Calculated properties

| Compound | Case | Method | Remark | Result |
|---|---|---|---|---|
| O-site vacancy in amorphous quaternary In–Ga–Zn–O, In:Ga:Zn = 1:2:1 | 171-atom model no. 8 | DD-PBE0 + transition-state theory with r²SCAN prefactors | a learned potential made the glass; not checked against measurements; corrected for the glass's own relaxation | activation energy of the defect's diffusivity (charge +2, 100 to 400 °C) 1.32 eV; log10 of the diffusivity's Arrhenius prefactor in cm²/s (charge +2, 100 to 400 °C) -1.6 |
| amorphous indium zinc oxide (In:Zn = 2:1 in atomic ratio) with interstitial hydrogen | 168-atom model no. 1 | HSE06 (relaxed in HSE06) + transition-state theory with r²SCAN prefactors | a learned potential made the glass; the activation energy is too high, to judge by measurements; the highest saddle's energy is only estimated | activation energy of the defect's diffusivity (charge +1, 100 to 400 °C) 1.23 eV; log10 of the diffusivity's Arrhenius prefactor in cm²/s (charge +1, 100 to 400 °C) -0.7 |
| O-site vacancy in amorphous quaternary In–Ga–Zn–O, In:Ga:Zn = 4:1:1 | 174-atom model no. 6 | r²SCAN + transition-state theory | a learned potential made the glass; not checked against measurements | activation energy of the defect's diffusivity (charge +2, 100 to 400 °C) 0.78 eV; log10 of the diffusivity's Arrhenius prefactor in cm²/s (charge +2, 100 to 400 °C) -2.2 |
| an O vacancy in amorphous InGaZnO4 of low density (4.75 g/cm³) | 168-atom sample no. 8 | HISS + transition-state theory with r²SCAN prefactors | a learned potential made the glass; not checked against measurements; the highest saddle's energy is only estimated; corrected for the glass's own relaxation; a lower path may be missing | activation energy of the defect's diffusivity (charge +2, 100 to 400 °C) 1.68 eV; log10 of the diffusivity's Arrhenius prefactor in cm²/s (charge +2, 100 to 400 °C) -2.3 |
| oxygen vacancy in amorphous Ga–Zn–O (Ga:Zn = 1:1) | 162-atom model no. 1 | HSE06 (relaxed in HSE06) + transition-state theory with r²SCAN prefactors | a learned potential made the glass; not checked against measurements | activation energy of the defect's diffusivity (charge +2, 100 to 400 °C) 1.96 eV; log10 of the diffusivity's Arrhenius prefactor in cm²/s (charge +2, 100 to 400 °C) 0.0 |
| an O vacancy in amorphous In-Zn oxide (In:Zn = 1:5) | 150-atom sample no. 5 | HSE06 + transition-state theory with r²SCAN prefactors | a learned potential made the glass; not checked against measurements; the highest saddle's energy is only estimated | activation energy of the defect's diffusivity (charge +2, 100 to 400 °C) 1.35 eV; log10 of the diffusivity's Arrhenius prefactor in cm²/s (charge +2, 100 to 400 °C) -0.5 |
| an O vacancy in amorphous In-Ga-Zn oxide (In:Ga:Zn = 2:1:3) | 162-atom sample no. 2 | r²SCAN + transition-state theory | a learned potential made the glass; not checked against measurements; corrected for the glass's own relaxation | activation energy of the defect's diffusivity (charge +2, 100 to 400 °C) 0.79 eV; log10 of the diffusivity's Arrhenius prefactor in cm²/s (charge +2, 100 to 400 °C) -0.7 |
| H at an interstitial site in amorphous In-Ga-Sn oxide (In:Ga:Sn = 4:1:1 at. ratio) | 155-atom model no. 1 | HSE06 + transition-state theory with r²SCAN prefactors | a learned potential made the glass; the activation energy is too high, to judge by measurements | activation energy of the defect's diffusivity (charge +1, 100 to 400 °C) 1.30 eV; log10 of the diffusivity's Arrhenius prefactor in cm²/s (charge +1, 100 to 400 °C) -1.9 |
| H at an interstitial site in amorphous In-Ga-Zn oxide (In:Ga:Zn = 3:1:2 at. ratio) | 168-atom model no. 2 | DD-PBE0 + transition-state theory with r²SCAN prefactors | a learned potential made the glass; the activation energy is too high, to judge by measurements; the highest saddle's energy is only estimated | activation energy of the defect's diffusivity (charge +1, 100 to 400 °C) 1.55 eV; log10 of the diffusivity's Arrhenius prefactor in cm²/s (charge +1, 100 to 400 °C) -1.1 |
| O-site vacancy in amorphous quaternary In–Ga–Zn–O, In:Ga:Zn = 3:1:1 | sample average | HSE06 + transition-state theory with r²SCAN prefactors | a learned potential made the glass; not checked against measurements | activation energy of the defect's diffusivity (charge +2, 100 to 400 °C) 1.34 eV |
| an O vacancy in amorphous In-Ga-Zn oxide (In:Ga:Zn = 1:1:2) | 162-atom sample no. 7 | r²SCAN + transition-state theory | a learned potential made the glass; not checked against measurements; corrected for the glass's own relaxation | activation energy of the defect's diffusivity (charge +2, 100 to 400 °C) 1.33 eV; log10 of the diffusivity's Arrhenius prefactor in cm²/s (charge +2, 100 to 400 °C) -2.4 |
| interstitial H in amorphous In-Ga-Zn oxide (In:Ga:Zn = 1:1:4) | 156-atom sample no. 5 | HISS + transition-state theory with r²SCAN prefactors | a learned potential made the glass; the activation energy is too high, to judge by measurements | activation energy of the defect's diffusivity (charge +1, 100 to 400 °C) 1.55 eV; log10 of the diffusivity's Arrhenius prefactor in cm²/s (charge +1, 100 to 400 °C) 0.0 |
| an O vacancy in amorphous In-Ga-Zn oxide (In:Ga:Zn = 3:2:1) | mean over samples | DD-PBE0 + transition-state theory with r²SCAN prefactors | a learned potential made the glass; not checked against measurements | activation energy of the defect's diffusivity (charge +2, 100 to 400 °C) 1.39 eV |
| an O vacancy in amorphous In-Ga-Zn oxide (In:Ga:Zn = 10:1:1) | 177-atom sample no. 5 | DD-PBE0 + transition-state theory with r²SCAN prefactors | a learned potential made the glass; not checked against measurements | activation energy of the defect's diffusivity (charge +2, 100 to 400 °C) 1.17 eV; log10 of the diffusivity's Arrhenius prefactor in cm²/s (charge +2, 100 to 400 °C) -3.1 |
| O-site vacancy in amorphous quaternary In–Ga–Zn–O, In:Ga:Zn = 1:4:1 | sample average | HSE06 (relaxed in HSE06) + transition-state theory with r²SCAN prefactors | a learned potential made the glass; not checked against measurements | activation energy of the defect's diffusivity (charge +2, 100 to 400 °C) 1.49 eV |
| oxygen vacancy in amorphous In–Zn–O (In:Zn = 1:1) | 162-atom model no. 2 | DD-PBE0 + transition-state theory with r²SCAN prefactors | a learned potential made the glass; not checked against measurements | activation energy of the defect's diffusivity (charge +2, 100 to 400 °C) 1.32 eV; log10 of the diffusivity's Arrhenius prefactor in cm²/s (charge +2, 100 to 400 °C) -2.6 |
| oxygen vacancy in amorphous In–Zn–O (In:Zn = 5:1) | sample average | HISS + transition-state theory with r²SCAN prefactors | a learned potential made the glass; not checked against measurements | activation energy of the defect's diffusivity (charge +2, 100 to 400 °C) 1.34 eV |
| interstitial H in amorphous Ga-Zn oxide (Ga:Zn = 5:1) | mean over samples | HISS + transition-state theory with r²SCAN prefactors | a learned potential made the glass; the activation energy is too high, to judge by measurements | activation energy of the defect's diffusivity (charge +1, 100 to 400 °C) 1.46 eV |
| O-site vacancy in amorphous quaternary In–Ga–Zn–O, In:Ga:Zn = 1:3:6 | 154-atom model no. 3 | HISS + transition-state theory with r²SCAN prefactors | a learned potential made the glass; not checked against measurements; the highest saddle's energy is only estimated | activation energy of the defect's diffusivity (charge +2, 100 to 400 °C) 1.60 eV; log10 of the diffusivity's Arrhenius prefactor in cm²/s (charge +2, 100 to 400 °C) -1.5 |
| oxygen vacancy in amorphous In–Ga–O (In:Ga = 2:1) | 180-atom model no. 2 | HISS + transition-state theory with r²SCAN prefactors | a learned potential made the glass; not checked against measurements | activation energy of the defect's diffusivity (charge +2, 100 to 400 °C) 1.33 eV; log10 of the diffusivity's Arrhenius prefactor in cm²/s (charge +2, 100 to 400 °C) -1.3 |
| amorphous indium gallium oxide (In:Ga = 1:2 in atomic ratio) with interstitial hydrogen | 180-atom model no. 5 | DD-PBE0 + transition-state theory with r²SCAN prefactors | a learned potential made the glass; the activation energy is too high, to judge by measurements | activation energy of the defect's diffusivity (charge +1, 100 to 400 °C) 1.35 eV; log10 of the diffusivity's Arrhenius prefactor in cm²/s (charge +1, 100 to 400 °C) -0.6 |
| oxygen vacancy in amorphous Ga–Zn–O (Ga:Zn = 1:2) | 156-atom model no. 7 | HSE06 (relaxed in HSE06) + transition-state theory with r²SCAN prefactors | a learned potential made the glass; not checked against measurements; corrected for the glass's own relaxation | activation energy of the defect's diffusivity (charge +2, 100 to 400 °C) 1.48 eV; log10 of the diffusivity's Arrhenius prefactor in cm²/s (charge +2, 100 to 400 °C) -0.4 |
| amorphous indium zinc oxide (In:Zn = 1:3 in atomic ratio) with interstitial hydrogen | sample average | DD-PBE0 + transition-state theory with r²SCAN prefactors | a learned potential made the glass; the activation energy is too high, to judge by measurements | activation energy of the defect's diffusivity (charge +1, 100 to 400 °C) 1.33 eV |
| oxygen vacancy in amorphous In₂O₃ | 180-atom model no. 7 | DD-PBE0 + transition-state theory with r²SCAN prefactors | a learned potential made the glass; not checked against measurements; corrected for the glass's own relaxation | activation energy of the defect's diffusivity (charge +2, 100 to 400 °C) 1.66 eV; log10 of the diffusivity's Arrhenius prefactor in cm²/s (charge +2, 100 to 400 °C) 0.4 |
| oxygen vacancy in amorphous Ga₂O₃ | 180-atom model no. 1 | HSE06 (relaxed in HSE06) + transition-state theory with r²SCAN prefactors | a learned potential made the glass; not checked against measurements | activation energy of the defect's diffusivity (charge +2, 100 to 400 °C) 2.06 eV; log10 of the diffusivity's Arrhenius prefactor in cm²/s (charge +2, 100 to 400 °C) -0.3 |
| interstitial H in amorphous In-Zn oxide (In:Zn = 1:2) | 156-atom sample no. 4 | HISS + transition-state theory with r²SCAN prefactors | a learned potential made the glass; the activation energy is too high, to judge by measurements | activation energy of the defect's diffusivity (charge +1, 100 to 400 °C) 1.23 eV; log10 of the diffusivity's Arrhenius prefactor in cm²/s (charge +1, 100 to 400 °C) -0.9 |
| amorphous indium gallium oxide (In:Ga = 3:1 in atomic ratio) with interstitial hydrogen | 180-atom model no. 4 | DD-PBE0 + transition-state theory with r²SCAN prefactors | a learned potential made the glass; the activation energy is too high, to judge by measurements | activation energy of the defect's diffusivity (charge +1, 100 to 400 °C) 0.98 eV; log10 of the diffusivity's Arrhenius prefactor in cm²/s (charge +1, 100 to 400 °C) -2.1 |
| amorphous gallium zinc oxide (Ga:Zn = 1:5 in atomic ratio) with interstitial hydrogen | 150-atom model no. 6 | HSE06 + transition-state theory with r²SCAN prefactors | a learned potential made the glass; the activation energy is too high, to judge by measurements | activation energy of the defect's diffusivity (charge +1, 100 to 400 °C) 1.38 eV; log10 of the diffusivity's Arrhenius prefactor in cm²/s (charge +1, 100 to 400 °C) -1.6 |
| H at an interstitial site in amorphous In-Ga-Zn oxide (In:Ga:Zn = 5:1:3 at. ratio) | 168-atom model no. 6 | HSE06 (relaxed in HSE06) + transition-state theory with r²SCAN prefactors | a learned potential made the glass; the activation energy is too high, to judge by measurements | activation energy of the defect's diffusivity (charge +1, 100 to 400 °C) 1.33 eV; log10 of the diffusivity's Arrhenius prefactor in cm²/s (charge +1, 100 to 400 °C) -0.9 |
| O-site vacancy in amorphous quaternary In–Ga–Zn–O, In:Ga:Zn = 1:3:2 | 168-atom model no. 4 | HSE06 (relaxed in HSE06) + transition-state theory with r²SCAN prefactors | a learned potential made the glass; not checked against measurements; corrected for the glass's own relaxation | activation energy of the defect's diffusivity (charge +2, 100 to 400 °C) 1.51 eV; log10 of the diffusivity's Arrhenius prefactor in cm²/s (charge +2, 100 to 400 °C) -0.9 |
| an O vacancy in amorphous In-Ga-Zn oxide (In:Ga:Zn = 2:1:2) | 161-atom sample no. 5 | r²SCAN + transition-state theory | a learned potential made the glass; not checked against measurements; corrected for the glass's own relaxation | activation energy of the defect's diffusivity (charge +2, 100 to 400 °C) 1.49 eV; log10 of the diffusivity's Arrhenius prefactor in cm²/s (charge +2, 100 to 400 °C) -3.1 |
| oxygen vacancy in amorphous Ga–Zn–O (Ga:Zn = 2:1) | 168-atom model no. 4 | HSE06 + transition-state theory with r²SCAN prefactors | a learned potential made the glass; not checked against measurements | activation energy of the defect's diffusivity (charge +2, 100 to 400 °C) 1.38 eV; log10 of the diffusivity's Arrhenius prefactor in cm²/s (charge +2, 100 to 400 °C) -1.8 |